Simulation summary

According to r2SCAN+rVV10, La2RhPt3Si4 (P-4m2) (remark: doubtful) has a density of states within about 0.2 eV of the Fermi energy of 0.516 states/eV per atom.
At the HSE level, PbMoF6 (P312) shows a net spin moment of 0.25 Bohr magnetons per atom.
At the rMGGAC level, LiRhSe2 (P-3m1) (remark: doubtful) shows a directionally averaged hole effective mass (harmonic mean) of 0.975 m₀.
At the B1WC level, Mg3ZnSTeSe2 (Amm2) (constrained to the Cd3ZnSTeSe2 lattice) shows a calculated direct gap E_g,dir of 1.736 eV.
At the r²SCAN level, Sr4Hf3O10 (I4/mmm) shows a directionally averaged hole effective mass (harmonic mean) of 1.367 m₀.
According to SevenNet-l3i5 (machine-learned potential), Mg3VNi4 (R-3m) (-0.8% uniaxial strain along [11-20]) has a strain energy per atom of 0.275 meV atom⁻¹ and a tension-positive uniaxial stress of -0.804 GPa.
According to MACE-MPA-0 (machine-learned potential), La2Rh4PdBi3 (P-4m2) has a bulk modulus of 89 GPa.
At the r²SCAN level, CoNiGa2 (P4mm) shows a ρ_calc of 9.102 g/cm3, a ⟨d_NN⟩ of 2.476 Å, a unit-cell parameter a of 2.794 Å and a lattice parameter c of 18.02 Å.
According to MACE-MPA-0 (machine-learned potential), Ga2In4AsSb5 (Pmm2) has a bulk modulus of 44 GPa.
At the PET-OMat-S (machine-learned potential) level, RbMgCrI6 (P312) shows a mean atomic volume of 43.6 Å3/atom.
At the r²SCAN level, Ga7AlTe3Se5 (P3m1) shows a directionally averaged hole effective mass (harmonic mean) of 0.321 m₀.
At the GGA-PBEsol level, YAgSe2 (C2/m) (+3% biaxial strain in the (100) plane, other dimensions held) shows a directionally averaged hole effective mass (harmonic mean) of 0.353 m₀, a strain energy per atom of 13.70 meV atom⁻¹ and a mean biaxial stress (tension positive) of 2.994 GPa.